Computed values

At the r2SCAN+rVV10 level, a rock-salt CsH(110) slab (space group Fm-3m) (outermost layer CsH, subsurface CsH, from the bulk band edges) shows a CBM depth below vacuum of 0.88 eV.
According to HSE06 hybrid DFT, a monoclinic Se2 Te1 Zn3(33-1) slab (space group Cc) (outermost layer Zn, subsurface Zn2TeSe2, from the bulk band edges) has a CBM depth below vacuum of 3.67 eV.
According to r2SCAN+U, a monoclinic Nb1 O4 V1(110) slab (space group C2/m) (outermost layer O, subsurface O and V, from the bulk band edges) has a CBM depth below vacuum of 3.81 eV.
At the r2SCAN meta-GGA level, a chalcopyrite CuGaS2(110) slab (outermost layer CuGaS2, subsurface CuGaS2, from the bulk band edges) shows a CBM depth below vacuum of 4.08 eV.
According to r2SCAN+rVV10, a tetragonal Ag1 Cd1 Cu1 Si1 Te4(001) slab (space group I-4) (outermost layer half a layer of AgCu, subsurface 2 Te, from the bulk band edges) has a CBM depth below vacuum of 3.96 eV.
According to HSE06 hybrid DFT, a scheelite-type LuVO4(001) slab (outermost layer 2 O, subsurface LuV, from the bulk band edges) has a CBM depth below vacuum of 4.30 eV.
At the HSE06 hybrid DFT level, the (100) surface of Ca6HfO8 (space group Fm-3m) (ending in Ca2HfO4 over O, from the bulk band edges) shows a CBM depth below vacuum of -0.09 eV.
At the HSE06 hybrid DFT level, a monoclinic Cs1 La1 O12 P4(10-2) slab (space group P21) (outermost layer half a layer of O, subsurface O, from the bulk band edges) shows a CBM depth below vacuum of 2.29 eV.
According to HSE06 hybrid DFT, a monoclinic Ag1 Ge1 O5 Ta1(001) slab (space group C2/c) (outermost layer half a layer of AgGeO, subsurface O, from the bulk band edges) has a CBM depth below vacuum of 4.19 eV.
At the HSE06 hybrid DFT level, a triclinic As4 O9 Y2(010) slab (space group P-1) (outermost layer YO, subsurface AsO, from the bulk band edges) shows a CBM depth below vacuum of 2.05 eV.
At the HSE06 hybrid DFT level, the (100) surface of galena (PbS) (space group Fm-3m) (ending in PbS over PbS, from the bulk band edges) shows a CBM depth below vacuum of 3.55 eV. Measurements on PbS (Fm-3m) find an electron affinity of 4.6 eV (300 K).
At the HSE06 hybrid DFT level, a monoclinic F8 Ge1 Sr2(010) slab (space group C2/m) (outermost layer 2 F, subsurface Sr2GeF4, from the bulk band edges) shows a CBM depth below vacuum of 1.75 eV.
At the r2SCAN+U level, a monoclinic Ag1 F5 Ni1(010) slab (space group C2/c) (outermost layer half a layer of F, subsurface 3 F, from the bulk band edges) shows a CBM depth below vacuum of 8.37 eV.
At the r2SCAN+rVV10 level, an orthorhombic Hf1 S3(130) slab (space group Cmcm) (outermost layer S, subsurface S and HfS, from the bulk band edges) shows a CBM depth below vacuum of 4.66 eV.
According to HSE06 hybrid DFT, a monoclinic KOH·4H2O(11-1) slab (space group P21/c) (outermost layer O, subsurface KH3, from the bulk band edges) has a CBM depth below vacuum of 0.75 eV.
According to HSE06 hybrid DFT, a monoclinic C10H8O6Zn(11-1) slab (space group C2/c) (outermost layer O (out of CO), subsurface half a layer of H, half a layer of H, H, H, C (out of CO) and C, from the bulk band edges) has a CBM depth below vacuum of 3.52 eV.